Task: estimate the r2SCAN+rVV10 result for polar orthorhombic (Pca21) Hf0.75Zr0.25O2 with Ga on 6.25% of the cation sites and compensating vacancies on 1.56% of the O sites (unstressed, disorder represented by a single Hf23Zr7Ga2O63 quasirandom cell).
Answer: calculated density 9.221 g cm⁻³ and effective polar phonon wavenumber 295 cm^-1